crystal & space group & system & method & remark & result \\
\hline
1,3-dimethylimidazol-2-ylidene adsorbed on TiN(111), with a full layer of O in the places of the next N, and H on one O in three & - & associative (non-dissociative) adsorption at 1.08 nm⁻² & r²SCAN+rVV10 & not checked against measurements; the search probably missed a loosely bound state; an idealized termination; at best metastable, as a reacted form is lower in r2SCAN+rVV10; a bond of the surface opens & adsorption energy (negative if bound) 1.15 eV \\
rutile TiO2 with 2 Sc for Ti and 1 O vacancy in 8 formula units & - & lowest arrangement found, (001) film at +2% biaxial strain, space group Imm2, the ideal rutile cell's axes a ≤ b & r²SCAN+rVV10 & not checked against measurements; undoped rutile TiO2 comes out much too soft; includes local shifts around the defects & mean polar displacement of Ti along a 0.059 Å; mean polar displacement of Ti along b 0.059 Å; mean polar displacement of Ti along c 0.000 Å; ionic polarization from formal charges 7.6 μC/cm² \\
Ag_6 adsorbed on the (2×2) O(hcp)/Ru(0001) surface at 0.25 ML O coverage & - & lowest-energy structure found, unreacted with the surface & r²SCAN+rVV10 & this method missed its lab check; a larger cell may hold a lower, longer shape; the slab's magnetism may be an artefact & binding energy per atom against isolated adatoms (positive if bound) 0.20 eV; energy to detach one atom as an isolated adatom 0.23 eV; energy per atom relative to the bulk metal 0.40 eV; binding energy per atom against free atoms (positive if bound) 2.77 eV; energy to split into adsorbed clusters of 4 and 2 atoms 0.30 eV; energy to split into adsorbed clusters of 3 and 3 atoms -0.04 eV \\
amorphous-phase ZrF4 & - & reaction Zr* + F* + Hhfac(g) → Zr(hfac)* + HF(g) at a top Zr atom (originally bonded to 6 F), cell area 1.39 nm² & ωB97M-V//r²SCAN+rVV10 & not checked against measurements; one site of one small amorphous model & reaction energy of the ligand's uptake -0.31 eV \\
cubic Si & Fd-3m, No. 227 & vacancy-type Frank partial with interstitial Al at its core,, Burgers vector 1/3⟨111⟩, line along ⟨110⟩, fault plane (111), core structure: 5/7 ring, with every atom fourfold, one defect per 15.4 Å of line & r2SCAN & this method missed its lab check & binding energy to the dislocation (positive if they attract, Fermi level 0.15 eV above the valence band) 1.45 eV; binding energy to the dislocation (positive if they attract, Fermi level 0.54 eV above the valence band) 1.81 eV \\
amorphous In-Ga-Zn oxide (In:Ga:Zn = 5:1:3) & - & O atom (neighbours In at 2.10 Å (which has 4 O), In at 2.10 Å (5 O), Zn at 2.12 Å (4 O), In at 2.18 Å (5 O); 2.77 Å from the defect) at an O vacancy (charge +1; the missing O was bonded to 4 In; nearest metals In at 1.9 Å, In at 2.1 Å, In at 2.1 Å, In at 2.5 Å and Zn at 3.2 Å) & HSE06 on r²SCAN geometries & a learned potential made the glass; the structure isn't a minimum in HSE06; it may ionize in a larger cell; this form is never the stable one in HSE06 & net s spin on the atom (in its PAW sphere) 0.008 electrons; net p spin on the atom (in its PAW sphere) 0.047 electrons \\
gas-phase reaction As(iBu)Cl2 → AsCl2 + iBu & - & - & ωB97M-V//PBE0-D3(BJ) & - & bond dissociation enthalpy at 298 K 256.7 kJ/mol; Gibbs energy of reaction at 298 K and 1 bar 200 kJ/mol; Gibbs energy of reaction at 500 K and 1 bar 159 kJ/mol; Gibbs energy of reaction at 700 K and 1 bar 119 kJ/mol \\
alpha-Al2O3 & R-3c & Zn on Al's site next to a vacancy of O, charge +1 & r2SCAN & - & Bader charge of O (mean over 2 atoms 2.2 Å from the defect's centre) -1.60 e; Bader charge of O (mean over 2 atoms 2.3 Å from the defect's centre) -1.57 e; Bader charge of Al (one atom 2.4 Å from the defect's centre) 2.50 e; Bader charge of O (one atom 2.7 Å from the defect's centre) -1.69 e; Bader charge of Al (one atom 2.7 Å from the defect's centre) 2.49 e; Bader charge of O (mean over 2 atoms 2.9 Å from the defect's centre) -1.68 e \\